Calculated properties

Within r2SCAN with semicore states, an In atom (bonded to 6 O at 2.13 to 2.35 Å) in InGaZnO4 (amorphous, quench rate = 270 K/ps) (quenched sample no. 5, free of defects) (remark: such values missed their lab check, which had only other elements; a learned potential made the glass; the sign means little, as η is near 1) is found to have a QCC C_Q for In-115 of 111 MHz.